[r²SCAN] (321) A15 Mo3Ge surface: surface energy γ = 2.66 J/m^2
[r²SCAN+rVV10] (30-1) ordered AgGaSe0.5S1.5 surface (space group C2): surface energy γ = 0.61 J/m^2
[r²SCAN] scandium titanium oxide Sc3TiO6 (space group R-3), (11-20)-oriented surface: surface energy γ = 1.34 J/m^2
[r²SCAN] Ag2HgSiSe3S (space group Cm), (010) surface: surface energy γ = 0.32 J/m^2
[r²SCAN] yttrium zirconium nitride YZr4N6 (space group Cmcm), (154)-oriented surface: surface energy γ = 1.94 J/m^2
[r²SCAN] lanthanum palladium zinc silicide LaPdZnSi2 (space group I-4m2), (114)-oriented surface: surface energy γ = 1.38 J/m^2
[LDA] (210) InSb2Te surface (space group P4/mmm): surface energy γ = 0.46 J/m^2
[r²SCAN] VFe2AlB4 (space group Pmmm), (001) surface: surface energy γ = 2.24 J/m^2